Computed values

| formula | case | method | remark | core-level O 1s binding-energy shift (relative to O bonded to H and S in gaseous MeSO3H, after adding the adsorbate-free surface's work function) [eV] |
|---|---|---|---|---|
| pristine Ru(0001) | O atom (in OH; bonded to H, and to 3 Ru of the surface) of reacted MeSO3H (split into CH3O2S (on Ru) and OH (on Ru)), coverage 0.99 × 10¹⁴ cm⁻² | PBEsol ΔSCF on r2SCAN+rVV10 geometries | not checked against measurements; other products may be lower | -3.50 |